[r²SCAN+rVV10 with HSE06 band edges] Fm-3m Co(100) on R-3c InF3(10-14), fit 2 (remark: this method failed a lab check: a barrier's change between two metals on one substrate): electron injection barrier = 1.52 eV, hole injection barrier = 4.92 eV
[r²SCAN+rVV10 with HSE06 band edges] P42/mnm TiO2(110) on P42/mnm GeO2(110), fit 2: ΔEv (TiO2 relative to GeO2) = 0.0827 eV, ΔEc (TiO2 relative to GeO2) = -0.292 eV
[r²SCAN+rVV10 with HSE06 band edges] hexagonal titanium(0001) on cubic strontium sulfide (100), fit 2 (remark: this method failed a lab check: a barrier's change between two metals on one substrate): electron injection barrier = 0.0587 eV, hole injection barrier = 3.36 eV
[r²SCAN+rVV10] P41212 Ti5Si4(001) on Fm-3m LiI(100) (remark: this method failed a lab check: work of separation): work of separation = 0.656 J m-2
[r²SCAN+rVV10] L12 ScRh3(110)/cubic gallium phosphide (110) interface (remark: this method failed a lab check: work of separation): work of separation = 3.47 J m-2
[HSE06 + SOC] ZnxCd1−xSe (x = 0.375)/ZnxMg1−xSe (x = 0.1875) heterojunction, coherently strained to (001)-oriented InP: ΔEc (Zn0.1875Mg0.8125Se relative to Zn0.375Cd0.625Se) = 0.901 eV, ΔEv (Zn0.375Cd0.625Se relative to Zn0.1875Mg0.8125Se) = 0.700 eV, calculated band gap Eg of Zn0.375Cd0.625Se = 1.62 eV, calculated band gap Eg of Zn0.1875Mg0.8125Se = 3.22 eV
[r²SCAN+rVV10] P4/mmm TiAl(001) on I-4 Zr3Te(110), fit 3: work of separation = 3.92 J m-2, minimum interfacial distance = 2.49 Å, work function of TiAl minus that of Zr3Te = 1.05 eV
[dielectric-dependent PBE0] amorphous AlYO3 on 4H-SiC (remark: a learned potential made the glass): calculated electronic band gap of the insulating layer = 6.42 eV
[r²SCAN+rVV10] tin(101) contact to 1L-HfS2: rigid work of separation = 0.379 J m-2, vertical separation dz at the interface = 2.92 Å, WF of the contact = 4.38 eV, sheet-induced vacuum level shift = 0.749 eV
[r2SCAN] SiO2 (silicon(IV) oxide) (Fd-3m, #227), (110) slab: surface energy per unit area = 2.02 J m-2 [experiment: SiO2 (phase not stated): mean surface energy = 0.3 J/m²]
[r²SCAN+rVV10 with HSE06 band edges] HfNBr on BiOI (remark: this method failed a lab check: barrier for holes): ΔEv (BiOI relative to HfNBr) = 0.0622 eV
[r2SCAN] Ca2Mn2ZnAs2O2 (I4/mmm, #139): magnetic moment = 0.00 μ_B/atom
[HSE06 + SOC] InAs1−xSbx (x = 0.125)/aluminum antimonide heterojunction, coherently strained to (001)-oriented GaSb: ΔEc (AlSb relative to InAs0.875Sb0.125) = 1.38 eV, ΔEv (InAs0.875Sb0.125 relative to AlSb) = -0.0561 eV, calculated band gap Eg of InAs0.875Sb0.125 = 0.135 eV, calculated band gap Eg of AlSb = 1.46 eV
[r²SCAN+rVV10] bcc sodium(110)/monoclinic hafnium oxide (111) interface: minimum interfacial distance = 2.21 Å, interfacial dipole shift = -0.201 eV
[a dielectric-dependent hybrid + SOC] PbZrxTi1−xO3 (x = 0.25)/potassium niobate heterojunction, coherently strained to (001)-oriented Ba0.5Pb0.5TiO3 (remark: this method failed a lab check: barrier for electrons): ΔEc (KNbO3 relative to PbZr0.25Ti0.75O3) = -0.426 eV
[r²SCAN+rVV10] TiN(001) on Hf-ended SrHfO3(101) (orthorhombic perovskite structure): film–substrate separation = 2.11 Å
[r²SCAN+rVV10 with HSE06 band edges] fcc aluminum(100) on cubic potassium tantalate (100) (remark: this method failed a lab check: a barrier's change between two metals on one substrate): electron injection barrier = -0.164 eV, hole injection barrier = 3.59 eV
[r²SCAN+rVV10] bcc tungsten(100)/tetragonal hafnium oxide (001) interface: minimum interfacial distance = 2.00 Å, interfacial dipole shift = -0.329 eV
[r²SCAN+rVV10] cubic strontium titanate (110)/orthorhombic antimony trisulfide (100) interface: work of separation = 0.554 J m-2, minimum interfacial distance = 2.86 Å, interfacial dipole shift = 0.232 eV
[r²SCAN+rVV10 with HSE06 band edges] fcc copper(100) on tetragonal hafnium oxide (001) (remark: this method failed a lab check: a barrier's change between two metals on one substrate): electron injection barrier = 1.55 eV, hole injection barrier = 4.76 eV
[HSE06 + SOC] Ge0.875Sn0.125/Si0.4375Ge0.5625 on Si0.4375Ge0.5625(001): ΔEc (Si0.4375Ge0.5625 relative to Ge0.875Sn0.125) = -0.0739 eV, ΔEv (Ge0.875Sn0.125 relative to Si0.4375Ge0.5625) = 0.714 eV, calculated band gap Eg of Si0.4375Ge0.5625 = 0.958 eV
[r2SCAN] TlInTeO6 (P321, #150): crystallographic density Dx = 7.78 g/cm³, energy relative to competing phases = 24 meV/atom, cohesive energy (E_coh) = 3.89 eV per atom
[r²SCAN+rVV10] benitoite-type BaTiSi3O9(0001)/hexagonal molybdenum diselenide (0001) interface: work of separation = 0.337 J m-2, minimum interfacial distance = 3.10 Å, interfacial dipole shift = 0.339 eV
[r²SCAN, with a whole hole] Ta6CN2 (P312, #149), element: N, hole: whole: position of the first maximum in the first derivative of the full-core-hole N K-edge XAS spectrum = 398.8 eV, N K-edge first-peak energy with a full core hole = 399.3 eV, absorption cross-section at the first N K-edge peak with a full core hole = 1.245 Mb, energy of the strongest N K-edge peak (full core hole) = 402.6 eV
[r2SCAN] zirconium disilicide deposited on zinc sulfide (110): specific interfacial energy = 0.151 J m-2
[r²SCAN+rVV10 with HSE06 band edges] Pm-3m KMgF3(110) on Pnma NdGaO3(001) (remark: 4f levels left out): ΔEv (KMgF3 relative to NdGaO3) = -3.46 eV, ΔEc (KMgF3 relative to NdGaO3) = 0.658 eV
[r²SCAN+rVV10 with HSE06 band edges] Re(0001) on TiO2-ended SrTiO3(001) (cubic perovskite structure): electron injection barrier = 0.288 eV
[r²SCAN+rVV10 with HSE06 band edges] fcc platinum(111) on tetragonal zirconia(101) (remark: this method failed a lab check: a barrier's change between two metals on one substrate): electron injection barrier = 2.63 eV, hole injection barrier = 3.07 eV
[PBEsol] Y2BiInTa2O12 (P2/c, #13): cell volume per atom = 12.4 Å3/atom
[r²SCAN+rVV10] Pnnm CuSe2(010) on Fm-3m BaF2(110), fit 2 (remark: this method failed a lab check: work of separation): work of separation = 0.249 J m-2
[r²SCAN+rVV10 with HSE06 band edges] P2/c MgWO4(110) on Pbcn MgNb2O6(010), fit 2: ΔEv (MgWO4 relative to MgNb2O6) = 0.533 eV, ΔEc (MgWO4 relative to MgNb2O6) = 0.165 eV
[r2SCAN] Ti2Si (P6222, #180): formation energy = -0.69 eV per atom